compound & space group & functional & V/N [A^3/atom] \\
\hline
FeCo2 & P-6m2 & EAM (force field) & 11.2 \\